DFT results

Q: What does r2SCAN+rVV10 give for one Ni atom on free-standing monolayer 1H-MoS2 with two neighbouring S vacancies in the upper face (where it lands from above, in a periodic sheet of 79 atoms)?
A: The E_HOMO vs. vacuum level on the side with the atom is -5.82 eV and the LUMO level, with the atom-side vacuum level as zero is -4.80 eV.

Q: What does r2SCAN+rVV10 give for one aluminum atom on an unsupported GaSe monolayer with one selenium vacancy on the upper side (at the site where it settles coming from above, 63 atoms per repeat unit of the sheet)?
A: The E_HOMO vs. vacuum level on the side with the atom is -5.36 eV and the LUMO level, with the atom-side vacuum level as zero is -4.38 eV.